Simulation summary

[LAK + Boltzmann transport] C54 TiSi2(001) with one adsorbed Ru atom per cell, 157 Å² surface cell, with a the shortest axis and c the longest (remark: the same calculation in r2SCAN missed its lab check on pure metals; the bare face reconstructs in this cell; includes a change of the whole surface's reconstruction): drift-momentum loss fraction 1 − p on electron scattering (specular = 0) = 0.782, (ρ_film − ρ_0)·t/2 for a thick film with two identical surfaces, averaged over current directions = 12.79 μΩ cm nm, excess resistivity × film thickness per surface, thick-film limit, for current flow along [100] = 13.90 μΩ cm nm, excess resistivity × film thickness per surface, thick-film limit, for current flow along [010] = 11.67 μΩ cm nm, σ_diff per defect = 81.4 Å², Δ(ρt) relative to the clean surface, per defect per nm² = 13.32 μΩ cm nm
[r2SCAN + Boltzmann transport] (110) surface of fcc iridium roughened by randomly placing 0.5 ML of iridium atoms on lattice sites, averaged over 2 configurations, surface cell area 125 Å² (remark: this method missed its lab check): drift-momentum loss fraction 1 − p on electron scattering (specular = 0) = 0.802, (ρ_film − ρ_0)·t/2 for a thick film with two identical surfaces, averaged over current directions = 5.61 μΩ cm nm, excess resistivity × film thickness per surface, thick-film limit, for current flow along [1-10] = 4.43 μΩ cm nm, excess resistivity × film thickness per surface, thick-film limit, for current flow along [001] = 6.78 μΩ cm nm
[PBEsol + Boltzmann transport] Al-terminated CsCl-type NiAl(100) with 7.6 H atoms per nm², deposited at random and annealed, averaged over 2 configurations, surface cell area 131 Å² (remark: the same calculation in r2SCAN missed its lab check on pure metals): drift-momentum loss fraction 1 − p on electron scattering (specular = 0) = 0.467, thickness-normalized surface resistivity contribution, Δρ·t per surface, thick film = 5.35 μΩ cm nm
[r2SCAN + Boltzmann transport] bare CsCl-type RhAl(110) with an atomically flat surface, primitive surface unit cell (remark: this method missed its lab check on pure metals): drift-momentum loss fraction 1 − p on electron scattering (specular = 0) = 0.102, (ρ_film − ρ_0)·t/2 for a thick film with two identical surfaces, averaged over current directions = 2.88 μΩ cm nm, excess resistivity × film thickness per surface, thick-film limit, for current flow along [001] = 1.75 μΩ cm nm, excess resistivity × film thickness per surface, thick-film limit, for current flow along [1-10] = 4.01 μΩ cm nm, drift-momentum loss fraction 1 − p on electron scattering, as calculated before relaxation (specular = 0) = 0.093, thickness-normalised excess resistivity Δρ·d for one surface of a thick film, 100% diffuse scattering = 28.30 μΩ cm nm
[r2SCAN + Boltzmann transport] single Ta adsorbate per surface cell on the (110) surface of CsCl-type RuAl, simulation cell covering 101 Å² of surface (remark: this method missed its lab check on pure metals): drift-momentum loss fraction 1 − p on electron scattering (specular = 0) = 0.629, (ρ_film − ρ_0)·t/2 for a thick film with two identical surfaces, averaged over current directions = 6.86 μΩ cm nm, excess resistivity × film thickness per surface, thick-film limit, for current flow along [001] = 2.44 μΩ cm nm, excess resistivity × film thickness per surface, thick-film limit, for current flow along [1-10] = 11.29 μΩ cm nm, σ_diff per defect = 21.9 Å², Δ(ρt) relative to the clean surface, per defect per nm² = 2.39 μΩ cm nm
[LAK + Boltzmann transport] Al-terminated θ-CuAl2(110) with one adsorbed N atom per cell, cut with its top layer 1.35 Å above the next (Al) layer, termination variant 1, 163 Å² surface cell (remark: the same calculation in r2SCAN missed its lab check on pure metals): drift-momentum loss fraction 1 − p on electron scattering (specular = 0) = 0.656, (ρ_film − ρ_0)·t/2 for a thick film with two identical surfaces, averaged over current directions = 8.81 μΩ cm nm, excess resistivity × film thickness per surface, thick-film limit, for current flow along [001] = 7.90 μΩ cm nm, excess resistivity × film thickness per surface, thick-film limit, for current flow along [1-10] = 9.73 μΩ cm nm, σ_diff per defect = 43.1 Å², Δ(ρt) relative to the clean surface, per defect per nm² = 5.80 μΩ cm nm
[LAK + Boltzmann transport] bcc Mo(110) after random deposition of 8.0 F atoms/nm² and subsequent annealing, averaged over 2 configurations, surface cell area 112 Å² (remark: the same calculation in r2SCAN missed its lab check): drift-momentum loss fraction 1 − p on electron scattering (specular = 0) = 0.559, (ρ_film − ρ_0)·t/2 for a thick film with two identical surfaces, averaged over current directions = 6.08 μΩ cm nm, excess resistivity × film thickness per surface, thick-film limit, for current flow along [001] = 7.08 μΩ cm nm, excess resistivity × film thickness per surface, thick-film limit, for current flow along [1-10] = 5.08 μΩ cm nm
[PBEsol + Boltzmann transport] hcp Ru(11-20) roughened by 0.75 monolayer of its own atoms on random lattice sites, averaged over 2 configurations, surface cell area 80 Å² (remark: the same calculation in r2SCAN missed its lab check): drift-momentum loss fraction 1 − p on electron scattering (specular = 0) = 0.802, (ρ_film − ρ_0)·t/2 for a thick film with two identical surfaces, averaged over current directions = 6.20 μΩ cm nm, excess resistivity × film thickness per surface, thick-film limit, for current flow along [0001] = 3.59 μΩ cm nm, excess resistivity × film thickness per surface, thick-film limit, for current flow along [1-100] = 8.82 μΩ cm nm
[PBEsol + spin-orbit coupling + Boltzmann transport] bcc W(110) after random deposition of 4.4 O atoms/nm² and subsequent annealing, averaged over 2 configurations, surface cell area 114 Å² (remark: the same calculation in r2SCAN missed its lab check): drift-momentum loss fraction 1 − p on electron scattering (specular = 0) = 0.613, (ρ_film − ρ_0)·t/2 for a thick film with two identical surfaces, averaged over current directions = 9.67 μΩ cm nm, excess resistivity × film thickness per surface, thick-film limit, for current flow along [001] = 11.18 μΩ cm nm, excess resistivity × film thickness per surface, thick-film limit, for current flow along [1-10] = 8.15 μΩ cm nm
[PBEsol + Boltzmann transport] I4/mmm Pt2Si(112) under a thin melt-quenched SiO2 layer, surface cell of 137 Å², layer of 40 atoms/nm², ensemble average over 2 samples (remark: the same calculation in r2SCAN missed its lab check on pure metals; a learned potential made the layer): drift-momentum loss fraction 1 − p on electron scattering (specular = 0) = 0.884, (ρ_film − ρ_0)·t/2 for a thick film with two identical surfaces, averaged over current directions = 26.70 μΩ cm nm, excess resistivity × film thickness per surface, thick-film limit, for current flow along [11-1] = 23.53 μΩ cm nm, excess resistivity × film thickness per surface, thick-film limit, for current flow along [1-10] = 29.82 μΩ cm nm
[LAK + Boltzmann transport] face-centered cubic Cu(111) with randomly deposited, annealed O at an areal density of 7.9 atoms/nm², averaged over 2 configurations, surface cell area 89 Å² (remark: the same calculation in r2SCAN missed its lab check): drift-momentum loss fraction 1 − p on electron scattering (specular = 0) = 0.752, thickness-normalized surface resistivity contribution, Δρ·t per surface, thick film = 8.83 μΩ cm nm
[LAK + Boltzmann transport] L10 TiAl(111) with a flat, clean surface, primitive surface cell (remark: the same calculation in r2SCAN missed its lab check on pure metals): drift-momentum loss fraction 1 − p on electron scattering (specular = 0) = 0.813, (ρ_film − ρ_0)·t/2 for a thick film with two identical surfaces, averaged over current directions = 14.82 μΩ cm nm, excess resistivity × film thickness per surface, thick-film limit, for current flow along [1-10] = 12.06 μΩ cm nm, excess resistivity × film thickness per surface, thick-film limit, for current flow along [11-2] = 17.57 μΩ cm nm, drift-momentum loss fraction 1 − p on electron scattering, as calculated before relaxation (specular = 0) = 0.792, thickness-normalised excess resistivity Δρ·d for one surface of a thick film, 100% diffuse scattering = 18.22 μΩ cm nm
[LAK + Boltzmann transport] face-centered cubic Rh(100) with randomly deposited, annealed N at an areal density of 7.8 atoms/nm², averaged over 2 configurations, surface cell area 116 Å² (remark: the same calculation in r2SCAN missed its lab check): drift-momentum loss fraction 1 − p on electron scattering (specular = 0) = 0.768, thickness-normalized surface resistivity contribution, Δρ·t per surface, thick film = 5.07 μΩ cm nm
[LAK + Boltzmann transport] MnP-type NiSi(010) under a thin melt-quenched TaN layer, layer of 44 atoms per nm², mean of 2 samples, 114 Å² surface cell (remark: the same calculation in r2SCAN missed its lab check on pure metals; a learned potential made the layer): drift-momentum loss fraction 1 − p on electron scattering (specular = 0) = 0.907, (ρ_film − ρ_0)·t/2 for a thick film with two identical surfaces, averaged over current directions = 19.73 μΩ cm nm, excess resistivity × film thickness per surface, thick-film limit, for current flow along [100] = 15.17 μΩ cm nm, excess resistivity × film thickness per surface, thick-film limit, for current flow along [001] = 24.29 μΩ cm nm
[r2SCAN + Boltzmann transport] (111) surface of Al3Li in the L1_2 structure after adsorption of one O atom per simulation cell, simulation cell covering 111 Å² of surface (remark: this method missed its lab check on pure metals): drift-momentum loss fraction 1 − p on electron scattering (specular = 0) = 0.685, thickness-normalized surface resistivity contribution, Δρ·t per surface, thick film = 9.92 μΩ cm nm, σ_diff per defect = -0.1 Å², Δ(ρt) relative to the clean surface, per defect per nm² = -0.01 μΩ cm nm
[LAK + Boltzmann transport] C54 TiSi2(001) under a thin melt-quenched Ta layer, layer of 26 atoms per nm², mean of 2 samples, 157 Å² surface cell, with a the shortest axis and c the longest (remark: the same calculation in r2SCAN missed its lab check on pure metals; a learned potential made the layer; the bare face reconstructs in this cell; so thin a layer can crystallize, which makes the result depend on the cell): drift-momentum loss fraction 1 − p on electron scattering (specular = 0) = 0.826, (ρ_film − ρ_0)·t/2 for a thick film with two identical surfaces, averaged over current directions = 13.52 μΩ cm nm, excess resistivity × film thickness per surface, thick-film limit, for current flow along [100] = 15.03 μΩ cm nm, excess resistivity × film thickness per surface, thick-film limit, for current flow along [010] = 11.98 μΩ cm nm